Relaxed structures from a DFT study of the aqueous cleavage of the Si-O bond of Si(OH)3-OAl(OH)3⁻ (a cluster model of a silicate of Al) by HF with H3O⁺; 3 further explicit waters, its parts already together

They can include metastable forms and fragments. Learned potentials proposed many of the starting structures.

An intermediate (1 Al, 1 F, 16 H, 11 O and 1 Si atoms, singlet), relaxed in B3LYP-D4 in a continuum of water:
30
pbc="F F F"
O -1.667 -1.71 -0.822
Al -1.327 0.181 -0.388
O -2.848 0.728 -1.184
O -2.259 -0.07 1.359
O 0.221 -0.303 0.429
Si 1.581 -1.085 -0.028
O 2.486 -2.002 1.049
O 0.706 -2.526 -0.555
O 2.083 -0.785 -1.628
F 2.614 0.33 0.468
O -0.322 0.415 -2.127
O -0.154 0.302 2.977
O 1.55 2.734 0.27
O -0.968 2.05 0.053
H -2.089 -1.895 -1.675
H -1.44 2.713 -0.472
H -1.666 0.074 2.145
H 3.159 -1.481 1.51
H 1.189 -3.14 -1.123
H 2.739 -0.076 -1.694
H 0.082 -0.449 3.541
H 0.568 -0.018 -2.177
H -3.516 0.051 -1.345
H -0.805 0.18 -2.934
H -3.046 0.482 1.486
H 0.182 0.068 2.066
H 1.743 3.221 1.085
H 1.981 1.85 0.381
H -0.765 -2.192 -0.808
H -0.01 2.351 0.14

An intermediate (1 Al, 1 F, 16 H, 11 O and 1 Si atoms, singlet), relaxed in B3LYP-D4 in a continuum of water:
30
pbc="F F F"
O -1.875 -0.897 0.972
Al -0.134 -1.01 1.302
O -0.066 -2.847 0.574
O 0.844 -1.619 2.633
O 0.717 -0.379 -0.221
Si 0.228 0.751 -1.602
O 0.738 -0.467 -2.643
O -1.345 0.791 -1.073
O 1.353 1.847 -1.006
F -0.153 1.789 -2.904
O -0.203 0.775 2.085
O -0.14 -2.993 -2.047
O -1.839 2.604 0.961
O 2.122 1.956 1.596
H -2.3 -1.707 0.661
H 0.669 -3.4 0.882
H 1.034 -0.991 3.342
H 0.687 -0.232 -3.582
H -1.632 0.13 -0.389
H 1.426 2.659 -1.53
H 1.521 -0.875 -0.44
H 0.673 1.256 2.031
H -0.114 -2.945 -0.429
H -0.877 1.423 1.745
H -1.043 -3.086 -2.389
H 0.158 -2.094 -2.334
H 2.199 2.884 1.864
H -2.774 2.57 1.215
H -1.79 2.128 0.101
H 1.917 1.978 0.627

The products' complex (1 Al, 1 F, 16 H, 11 O and 1 Si atoms, singlet), relaxed in B3LYP-D4 in a continuum of water:
30
pbc="F F F"
O -2.307 0.917 0.623
Al -0.757 0.236 1.088
O -0.622 -1.385 0.253
O -0.528 -0.228 2.765
O 0.433 1.358 0.461
Si -1.188 2.212 -2.567
O -2.56 1.893 -1.783
O 0.027 2.759 -1.658
O -0.794 0.867 -3.431
F -1.508 3.374 -3.634
O 1.373 -2.93 0.888
O -1.257 -1.603 -2.256
O 3.034 0.651 1.208
O 1.959 -1.234 2.923
H -3.112 0.451 0.892
H -0.872 -1.471 -0.726
H -0.656 0.454 3.439
H -2.505 1.517 -0.846
H 0.241 2.229 -0.812
H 0.036 0.854 -3.933
H 1.375 1.159 0.66
H 2.082 -2.906 0.226
H 0.155 -2.005 0.454
H 1.717 -2.416 1.662
H -2.201 -1.799 -2.363
H -1.119 -0.743 -2.716
H 3.511 0.173 0.514
H 2.769 -0.042 1.857
H 1.034 -0.868 2.996
H 2.24 -1.475 3.818

The reactants' complex (1 Al, 1 F, 16 H, 11 O and 1 Si atoms, singlet), relaxed in B3LYP-D4 in a continuum of water:
30
pbc="F F F"
O 0.689 -1.915 -0.958
Al 1.261 -0.113 -0.42
O 1.741 1.751 0.052
O 2.941 -0.482 -0.944
O -0.417 0.245 0.111
Si -1.927 0.454 -0.313
O -2.881 -0.832 0.012
O -1.884 0.812 -1.934
O -2.6 1.787 0.411
F -1.328 -2.878 0.195
O 0.791 0.577 -2.261
O 1.665 -0.725 1.407
O -0.218 3.24 1.111
O -0.276 -2.157 2.453
H -0.116 -2.34 -0.501
H 2.558 1.902 0.551
H 3.407 0.229 -1.401
H -2.362 -1.688 0.085
H -2.697 0.976 -2.433
H -3.118 1.653 1.218
H 0.957 -1.289 1.853
H -0.181 0.683 -2.407
H 1.138 0.065 -3.008
H 1.023 2.313 0.467
H 2.507 -1.195 1.502
H -0.72 -2.508 1.629
H -0.258 4.133 0.737
H -1.085 2.833 0.896
H 1.374 -2.592 -1.056
H 0.015 -2.939 2.947
